r2SCAN meta-GGA gives a Zn atom (bonded to 4 O at 1.91 to 2.09 Å) in amorphous InGaZnO4 of low density (5.53 g/cm³) (defect-free, quenched sample 8) (remark: such values missed their lab check; a learned potential made the glass) a quadrupole coupling C_Q of ⁶⁷Zn of 20.0 MHz and a field-gradient asymmetry η of 0.32.
HSE06 on r²SCAN geometries gives a Zn atom (bonded to 4 O; 4.00 Å from the defect) at an O vacancy holding two H (charge 0; as two H on metals; the missing O was bonded to 2 In and 2 Zn; nearest metals Zn at 1.9 Å, Zn at 2.3 Å, In at 2.4 Å, In at 2.6 Å and Zn at 2.7 Å) in amorphous In-Zn oxide (In:Zn = 1:3) (remark: such values missed their lab check; a learned potential made the glass; includes a lasting rearrangement of the glass) a quadrupole coupling C_Q of ⁶⁷Zn of 14.0 MHz.
HSE06 on r²SCAN geometries gives a Zn atom (bonded to 4 O at 1.94 to 2.12 Å) in a-In–Ga–Zn–O with cation ratio In:Ga:Zn = 1:1:4 (defect-free, quenched sample 3) (remark: such values missed their lab check; a learned potential made the glass) a quadrupole coupling C_Q of ⁶⁷Zn of -18.6 MHz.
LAK on r²SCAN geometries predicts that a Zn atom (bonded to 4 O; 3.60 Å from the defect) (the higher in coupling of 2 such) at an O vacancy (charge +2; the missing O was bonded to 2 In and 1 Zn; nearest metals In at 2.2 Å, In at 2.5 Å, Zn at 2.7 Å, Ga at 3.4 Å and Ga at 3.5 Å) in a-In–Ga–Zn–O with cation ratio In:Ga:Zn = 1:3:2 (remark: such values missed their lab check; a learned potential made the glass; includes a lasting rearrangement of the glass) has a quadrupole coupling C_Q of ⁶⁷Zn of 28.7 MHz.
r2SCAN meta-GGA predicts that a Zn atom (bonded to 4 O; 2.29 Å from the defect) at an O vacancy holding one H (charge +1; as H on metal; the missing O was bonded to 1 In and 3 Zn; nearest metals Zn at 2.0 Å, In at 2.1 Å, Zn at 2.4 Å, Zn at 2.5 Å and Zn at 3.4 Å) in a-In–Ga–Zn–O with cation ratio In:Ga:Zn = 3:1:2 (remark: such values missed their lab check; a learned potential made the glass) has a quadrupole coupling C_Q of ⁶⁷Zn of 35.8 MHz and a field-gradient asymmetry η of 0.67.
HSE06 on r²SCAN geometries predicts that a Zn atom (bonded to 4 O at 1.99 to 2.04 Å) in a-In–Ga–Zn–O with cation ratio In:Ga:Zn = 1:1:2 (defect-free, quenched sample 3) (remark: such values missed their lab check; a learned potential made the glass) has a quadrupole coupling C_Q of ⁶⁷Zn of 24.7 MHz.
HSE06 on r²SCAN geometries gives a Zn atom (bonded to 4 O at 1.87 to 2.16 Å) in a-In–Ga–Zn–O with cation ratio In:Ga:Zn = 2:1:2 (defect-free, quenched sample 4) (remark: such values missed their lab check; a learned potential made the glass; the sign means little, as η is near 1) a quadrupole coupling C_Q of ⁶⁷Zn of -27.1 MHz.
r2SCAN meta-GGA gives a Zn atom (bonded to 4 O at 1.89 to 2.11 Å) in a-In–Ga–Zn–O with cation ratio In:Ga:Zn = 4:2:3 (defect-free, quenched sample 5) (remark: such values missed their lab check; a learned potential made the glass) a quadrupole coupling C_Q of ⁶⁷Zn of -21.1 MHz and a field-gradient asymmetry η of 0.71.